In at the Cd position (site 3 of 3) in Cd<sub>5</sub>Rb<sub>2</sub>As<sub>4</sub> (space group #63) (1/20 substitution) was studied in HSE06 hybrid DFT, where its substitutional energy equals 0.53 eV.
Within HSE06 hybrid DFT, Ge at the Ga position (next to 1 As and 3 Sb) in Ga<sub>2</sub>In<sub>5</sub>As<sub>3</sub>Sb<sub>4</sub> (space group #8) (1/6 substitution) (remark: doubtful: it includes the strain energy of another functional's geometry) is found to have a substitutional energy of 1.17 eV.
Within SCAN+rVV10, Ir at the Mo position in A15 Mo<sub>3</sub>Si (1/24 substitution) (remark: doubtful: it includes the strain energy of another functional's geometry) is found to have a substitutional energy of 0.73 eV.
Within r²SCAN+D4, Cs substituting for Rb in Rb2SeF4Br2 (space group I4/mmm) (1 in 8) (remark: doubtful: it includes the strain energy of another functional's geometry) is found to have a substitutional energy of 0.00 eV.
Within HSE06 hybrid DFT, Sc at the La position (next to 4 Ag, 6 La and 4 Zn) in Zn<sub>3</sub>AgLa<sub>4</sub> (space group #123) (1/16 substitution) is found to have a substitutional energy of 0.27 eV.
Within HSE06 hybrid DFT, As at the Se position in Ca<sub>4</sub>SeTe<sub>3</sub> (space group #65) (1/4 substitution) is found to have a substitutional energy of 3.09 eV.
Within MACE-MPA-0 (machine-learned potential), P at the S position (site 1 of 3) in a sheet of WTaS<sub>3</sub>Se (1/18 substitution) is found to have a substitutional energy of 1.42 eV.
Within DFT (PBEsol), K at the La position (next to 2 S, 1 Sn and 3 Te) in Sn<sub>2</sub>La<sub>6</sub>Te<sub>3</sub>S (space group #2) (1/18 substitution) is found to have a substitutional energy of 1.30 eV.
F at the S position in TaHfSSe<sub>3</sub> (space group #156) (1/4 substitution) was studied in rVV10, where its substitutional energy equals -1.50 eV.
Within DFT (PBEsol), Te at the Se position in B4 MgSe (1/18 substitution) is found to have a substitutional energy of 0.91 eV.
Co at the Cu position (6-fold site) in Cu<sub>4</sub>CaP<sub>2</sub> (space group #166) (1/16 substitution) was studied in MACE-MPA-0 (machine-learned potential), where its substitutional energy equals 0.09 eV.
As at the Se position (next to 1 Ca, 4 Mg and 1 Mn) in MnMg<sub>2</sub>CaSe<sub>4</sub> (space group #69) (1/16 substitution) was studied in PET-OMat-S (machine-learned potential), where its substitutional energy equals 1.56 eV.
Within r2SCAN meta-GGA, Na at the Mg position in MgK<sub>2</sub>C<sub>2</sub>O<sub>6</sub> (space group #166) (1/4 substitution) is found to have a substitutional energy of 3.58 eV.
Within OFR2, Pt substituting for Au in Mg2Y3Au2AgIn (space group Cm) (1 in 6) (remark: doubtful: it includes the strain energy of another functional's geometry) is found to have a substitutional energy of -0.73 eV.
Within DFT (PBEsol), I substituting for Te (site 2 of 2) in Zn5STe4 (space group Cm) (1 in 12) is found to have a substitutional energy of 0.99 eV.
Within r2SCAN meta-GGA, In at the Zn position in Zn<sub>2</sub>HfMg (space group #225) (1/16 substitution) is found to have a substitutional energy of 0.55 eV.